compound, symmetry, theory, formation energy from the elements [eV/atom]
intermetallic YPt2Sn, "P63/mmc, no. 194", PBEsol, -1.03